SiO$_{2}$ (amorphous, Si-CH$_{3}$ coverage 4.1 nm⁻²), C atom (in a molecule with no bond to the surface; bonded to 2 C and Si) of intact adsorbed SiPh(OMe)3, adsorbed at an areal density of 0.69/nm² | r²SCAN ΔSCF on r²SCAN+rVV10 geometries (remark: not checked against measurements; one small patch, and a learned potential made the glass) | core-level C 1s binding-energy shift (relative to C bonded to 2 C and Si in gaseous SiPh(OMe)3): -0.90 eV | initial-state part of the C 1s shift (relative to C bonded to 2 C and Si in gaseous SiPh(OMe)3): -0.12 eV | final-state (screening) part of the C 1s shift (relative to C bonded to 2 C and Si in gaseous SiPh(OMe)3): -0.78 eV